At the r²SCAN level, Y2MnIr4P3 in P-4m2, #115 shows a density of states at the Fermi level with spin-orbit coupling of 0.35 per eV per atom and a cohesive energy with SOC of 5.74 eV per atom.

At the r²SCAN level, LaTaNbRu2 in I-4m2 shows a density of states at the Fermi level with spin-orbit coupling of 0.73 per eV per atom and a cohesive energy with SOC of 6.25 eV per atom.